Simulation summary

adsorbate-free amorphous HfO2, reaction SiMe3(NMe2) → SiMe3* + NMe2* (dissociative adsorption), 1.19 nm² cell by r²SCAN+rVV10 (remark: one patch of a glass that a learned potential made; charges from the smooth valence density) -> total Bader charge of the atoms that came from the gas (with the products adsorbed) 0.28 e
surface step PF3(ads) → PF2(ads) + F(ads) on CsCl-structured RuSi(110) with mixed Ru/Si termination by rev-vdW-DF2 (remark: not checked against measurements) -> ΔE of reaction with adsorbates at infinite separation 0.01 eV
Ga(C2H5)3 + Si2H6 → GaH(C2H5)2 + CH3CH2SiH2SiH3 (gas-phase ligand exchange) by PW6B95-D3(BJ)//ωB97X-D3(BJ) (remark: not checked against measurements) -> enthalpy change of the reaction at 298 K -11.8 kJ/mol
Ta [No. 229], dissolved Mn by RPBE on r²SCAN geometries (remark: the same calculation in r2SCAN missed its lab check; this route is in doubt) -> equilibrium activation energy for diffusion by the interstitial mechanism, relative to its most stable site 3.11 eV
the reaction Zn(C2H5)* + H* → Zn* + C2H6* on Rh(111) by harmonic transition-state theory on rev-vdW-DF2 (remark: this method missed its lab check on barriers; a lower path, on which other bonds change too, may exist) -> log10 of the forward rate coefficient in s⁻¹ per surface site at 200 °C, for unit coverages of the reactants 0.5, log10 of the forward rate coefficient in s⁻¹ per surface site at 300 °C, for unit coverages of the reactants 2.6, log10 of the forward rate coefficient in s⁻¹ per surface site at 400 °C, for unit coverages of the reactants 4.1, log10(k_rev/s⁻¹) at 300 °C, per site at unit coverages 1.4
CO2(ads) → CO(ads) + O(ads) on Mo(110) at an O precoverage of 6.2 nm⁻², 1.12 nm² cell by harmonic transition-state theory on RPBE//rev-vdW-DF2 (remark: the layer rearranges into a higher form than its reference, and a lower one may exist) -> decadic logarithm of the forward rate coefficient in s⁻¹ at 200 °C 10.6, decadic logarithm of the forward rate coefficient in s⁻¹ at 300 °C 11.1, decadic logarithm of the forward rate coefficient in s⁻¹ at 400 °C 11.5, log10(k_rev/s⁻¹) at 300 °C, per site at unit coverages -3.8
Al on S's site in free-standing monolayer 2H-MoS2 by rev-vdW-DF2 (remark: not checked against measurements) -> formation energy when neutral (from fcc Al and α-S) 3.62 eV
gas-phase reaction BiI3 + H2O → BiI2(OH) + HI by transition-state theory on ωB97M(2)//ωB97M-V (remark: not checked against measurements; the saddle lies below the separated products; the barrier from the reactants' complex may be much higher) -> log10 of the rate per molecule in s⁻¹ at a co-reactant partial pressure of 100 Pa and 200 °C -5.8, log10 of the rate per molecule in s⁻¹ at a co-reactant partial pressure of 100 Pa and 300 °C -4.3, log10 of the rate per molecule in s⁻¹ at a co-reactant partial pressure of 100 Pa and 400 °C -3.2
Mg-for-Zn substitution at the (10-10) 180° domain wall of wurtzite-structure ZnO, the zigzag inversion boundary IDB*, charge 0, one defect per 101 Å² of wall, wall moving held flat by HSE06 on r²SCAN+rVV10 geometries (remark: not checked against measurements) -> E_a for the wall step through the defect, easier direction 1.487 eV, E_b (wall step through the defect, harder direction) 1.496 eV, E_a for domain-wall motion past the defect (overall, easy direction) 1.489 eV, ΔE_barrier for the DW to pass the defect, overall, harder direction 1.496 eV, barrier to domain-wall motion in the defect-free reference, same wall area 1.474 eV
amorphous InGaZnO4 (cooled at 3 K/ps), O atom (bonded to 2 In and 2 Zn; 3.09 Å from the defect) at an O vacancy (charge 0; the missing O was bonded to 2 In and 1 Ga; nearest metals Ga at 1.5 Å, In at 1.8 Å, In at 2.4 Å, Zn at 3.2 Å and Zn at 3.2 Å) by LAK on r²SCAN geometries (remark: such values missed their lab check; a learned potential made the glass) -> ¹⁷O quadrupole coupling C_Q (eQV_zz/h) 2.32 MHz
amorphous oxide with a metal composition of In:Ga:Zn = 1:1:2, O atom (neighbours Zn at 1.85 Å (which has 3 O), Zn at 2.01 Å (4 O), Zn at 2.02 Å (4 O), In at 2.24 Å (6 O)), defect-free, quenched sample 1, 1 eV broadening, energy scale calibrated to ZnO's measured peak by r²SCAN with half a core hole (remark: such values missed their lab check; a learned potential made the glass) -> rising-edge energy at 0.25 Mb in the O K-edge absorption spectrum 531.77 eV, normalized first moment of the O K-edge XAS spectrum over 528–548 eV 538.89 eV, O K-edge XAS peak position (1st of 3 peaks) 533.6 eV, O K-edge NEXAFS peak energy (2nd peak out of 3) 537.3 eV, oxygen K-edge NEXAFS peak position (3rd peak out of 3) 539.0 eV
the reaction cyclo[CH(SiI2)CHCHCHCH]* → cyclo[CH(SiI)CHCHCHCH]* + I* on Si-terminated hexagonal MoSi2(10-11) by harmonic transition-state theory on r²SCAN+rVV10//rev-vdW-DF2 (remark: the same calculation in rev-vdW-DF2 missed its lab check on barriers; the surface itself rearranges; no saddle, as the path falls straight to the products) -> decadic logarithm of the forward rate coefficient in s⁻¹ at 200 °C 6.9, decadic logarithm of the forward rate coefficient in s⁻¹ at 300 °C 7.7, decadic logarithm of the forward rate coefficient in s⁻¹ at 400 °C 8.2, log10(k_rev/s⁻¹) at 300 °C, per site at unit coverages -2.4
zinc-blende GaAs, B in an interstitial position (B_i), with the pure elements as reservoirs by r²SCAN with HSE06 band edges (remark: a lower state may be missing; not checked against measurements) -> energy of defect formation with the Fermi level at the gap centre 4.06 eV, defect charge state q (E_F at midgap) 1 e
amorphous Si2N2O with surface coverages of 1.7 nm⁻² for NH2, 3.4 nm⁻² for OH and 3.4 nm⁻² for NH, SiCl4 adsorbed, 1.18 nm² cell by transition-state theory on rev-vdW-DF2//r²SCAN+rVV10 (remark: not checked against measurements; one patch of a glass that a learned potential made; the slab has a lower form) -> Arrhenius activation energy for molecular desorption (250 °C) 0.27 eV, lg(k_des/s⁻¹), molecular desorption, T = 150 °C 12.4, lg(k_des/s⁻¹), molecular desorption, T = 250 °C 13.0
IrAl [No. 221], F trapped at a vacancy of Ir, F next to 6 Al, including the vacancy's formation, F taken from F2 gas, removed Ir referred to the pure element by r²SCAN (remark: not checked against measurements; the real crystal is probably full of vacancies, unlike this ideal one) -> dissolution energy neglecting zero-point vibrations -0.84 eV, ZPE-corrected solution energy -0.83 eV
B1 MgO, H in an interstitial position (H_i), charge +1, no free-carrier scattering by r²SCAN + T-matrix and Boltzmann transport (remark: this method missed its lab check on dopants that give free carriers; the defect's scattering is probably a little low) -> κ_ph (T = 300 K, n_def = 1 × 10¹⁷ cm⁻³) 53.8 W/mK, κ_lat(300 K) at a defect concentration of 1×10¹⁸ cm⁻³ 53.6 W/mK, κ_L at room temperature with 1 × 10¹⁹ defects/cm³ 52.1 W/mK, κ_ph (T = 300 K, N_def = 1 × 10²⁰ cm⁻³) 42.7 W/mK, phononic thermal conductivity at room temperature with 1 × 10²¹ defects per cubic centimetre 21.6 W/mK
threefold-coordinated Ge atom bonded to two Ge and one O, close to the SiO2/Ge(001) interface, 0.6 Å into the Ge from interface 1, total charge 0, reaction: Ge• + HF → Ge-F + H by HISS (remark: one path at one site in one model; the released atom ends up bonded, not free; not checked against measurements) -> energy of the reaction-path end point relative to the neutral dangling bond and HF at infinite separation 0.44 eV, energy of the separated products relative to the separated reactants 0.93 eV
pristine W(100), one impact of a neutral 25 eV He atom, incident along the normal, on a line that passes 0.46 Å from W at the top and 1.80 Å from W 1.5 Å below the top, slab at 0 K, depths below the host's highest atom, negative above it by r²SCAN molecular dynamics (remark: one trajectory, not a mean) -> distance of the incident particle from the nearest target atom 0.4 fs into the simulation 3.50 Å, distance of the incident particle from the nearest target atom 2.2 fs into the simulation 2.86 Å, distance of the incident particle from the nearest target atom 4.1 fs into the simulation 2.22 Å, distance of the incident particle from the nearest target atom 6 fs into the simulation 1.59 Å, distance of the incident particle from the nearest target atom 8.5 fs into the simulation 1.02 Å, distance of the incident particle from the nearest target atom 11 fs into the simulation 1.55 Å
SrPdIn4 [No. 63], r2SCAN structure, axes a < c < b by r²SCAN -> resistivity–mean free path product for transport along a, constant-λ approximation 12.9 ×10⁻¹⁶ Ω m², b-axis ρ₀λ figure of merit in the constant-mean-free-path approximation 22.0 ×10⁻¹⁶ Ω m², ρ₀λ product along c (constant mean free path approximation) 18.6 ×10⁻¹⁶ Ω m², ρλ (constant λ, from direction-averaged σ) 17.0 ×10⁻¹⁶ Ω m²
C dangling bond back-bonded to three Si atoms near the interface of SiO2 on the polar (0001) and (000-1) faces of 4H-SiC, 0.8 Å into the 4H-SiC from interface 2, the C face, (000-1), of 4H-SiC against SiO2, total charge +1, reaction: among the atoms of C-H + H on an anion, a step that breaks C-H and C-H and forms H-H by HSE06 (remark: one path at one site in one model; this method missed its lab check) -> energy of the initial state relative to the neutral dangling bond alone, H2 in the gas and a hole at the valence edge of 4H-SiC -1.87 eV, energy of the final state relative to the neutral dangling bond alone, H2 in the gas and a hole at the valence edge of 4H-SiC 0.16 eV
(0001) plane of graphite, one impact of a neutral 48 eV Ar atom, incident along the normal, on a line that passes 0.70 Å from C at the top and 0.72 Å from C at the top, slab at 0 K, depths below the host's highest atom, negative above it by r²SCAN molecular dynamics (remark: one trajectory, not a mean) -> E_kin,slab(t = 0.9 fs) 0.00 eV, E_kin,slab(t = 5.1 fs) 0.00 eV, E_kin,slab(t = 9.4 fs) 0.06 eV, E_kin,slab(t = 14.1 fs) 1.38 eV, E_kin,slab(t = 17.3 fs) 5.64 eV, E_kin,slab(t = 21.5 fs) 14.76 eV
vacant O site in amorphous Ga–Zn oxide (Ga:Zn = 1:1) by r²SCAN (remark: a learned potential made the glass; not checked against measurements) -> standard deviation among samples of the long-range migration barrier measured from the deepest site, charge +2 0.23 eV
splitting of a free SbFBr2 molecule into neutral SbFBr and Br fragments by ωB97M-V//ωB97X-D3(BJ) (remark: not checked against measurements) -> bond dissociation energy at 0 K 2.78 eV
gaseous VO2(OH), name: hydroxodioxovanadium by binary-encounter-Bethe (BEB) theory on Hartree-Fock orbitals with an ωB97M-V threshold (remark: not checked against measurements; its ionization threshold is unsure; Hartree-Fock's electronic state may differ from DFT's) -> rate coefficient for ionization by electron impact (Maxwell–Boltzmann distribution, k_BT_e = 2 eV) 5.8e-17 m³/s, rate coefficient for ionization by electron impact (Maxwell–Boltzmann distribution, k_BT_e = 3 eV) 6.7e-16 m³/s, rate coefficient for ionization by electron impact (Maxwell–Boltzmann distribution, k_BT_e = 5 eV) 5.9e-15 m³/s, rate coefficient for ionization by electron impact (Maxwell–Boltzmann distribution, k_BT_e = 10 eV) 3.8e-14 m³/s
the gas-phase dissociative ionization e⁻ + PtOF → PtO⁺ + F + 2 e⁻ by ωB97M-V//ωB97X-D3(BJ) (remark: not checked against measurements; a ground state's spin is unsure) -> thermodynamic threshold energy at 0 K 13.66 eV
aqueous cleavage of the Si-O bond of Si(OSiH3)2(SiH3)-OSiH3 (a cluster model of silicon's native oxide) by OH⁻, 3 further explicit waters, etchant at 1 mol/L, associative path by PBE0-D3(BJ)/SMD//B3LYP-D4 (remark: this method missed its lab check) -> overall free-energy barrier ΔG‡ (25 °C, largest climb from the reactants or any earlier minimum) 49.9 kJ/mol, log10 of the reaction rate per bond in 1/s from the Eyring equation at 25 °C with 1 M etchant 4.1
aqueous reaction in which HF breaks the Ge-Ge bond of the Ge model cluster GeH(OH)2-GeH3, 3 further explicit waters, etchant at 1 mol/L, associative path by ωB97M-V/SMD//B3LYP-D4 (remark: this method missed its lab check; the change with temperature is unreliable; ωB97M-V's barriers for Ge and SiGe are far above those from measured etch rates) -> overall free-energy barrier ΔG‡ (80 °C, largest climb from the reactants or any earlier minimum) 152.1 kJ/mol, log10 of the reaction rate per bond in 1/s from the Eyring equation at 80 °C with 1 M etchant -9.6
RhSi [No. 62], Pt at the Rh position (PtRh) by r²SCAN -> ΔV_rel, 192-site supercell 2.1 Å3, nearest defect atom–Si distance 2.44 Å, Bader charge of the Pt defect atom -1.26 e
gas-phase dissociative electron attachment e⁻ + BMe2(CH2tBu) → BMe(CH2tBu)⁻ + CH3 by r²SCAN-D4//ωB97X-D3(BJ) (remark: not checked against measurements) -> thermodynamic threshold energy at 0 K 3.92 eV
Ne + Cr system (two neutral atoms in free space), lowest electronic state found, relative to the separate atoms by scalar-relativistic r²SCAN (remark: not checked against measurements) -> V(r = 0.9 Å) 71.42 eV, V(r = 1 Å) 47.56 eV, V(r = 1.1 Å) 30.46 eV, V(r = 1.2 Å) 19.31 eV, V(r = 1.3 Å) 12.28 eV, V(r = 1.4 Å) 7.935 eV
Cl on S's site with added H near the interface of amorphous HfO2 on monolayer MoS2, 1.3 Å into the monolayer MoS2 from interface 1 by HSE06+D3(BJ) (remark: one site in one model) -> spin-only total magnetic moment of the supercell, charge state +2 0.00 Bohr magnetons
Al + Ba system (two neutral atoms in free space), lowest electronic state found, spin-unrestricted by scalar-relativistic r²SCAN -> N_α − N_β at R = 0.6 Å 3, N_α − N_β at R = 0.7 Å 3, N_α − N_β at R = 0.8 Å 5, N_α − N_β at R = 0.9 Å 5, N_α − N_β at R = 1 Å 5, N_α − N_β at R = 1.1 Å 3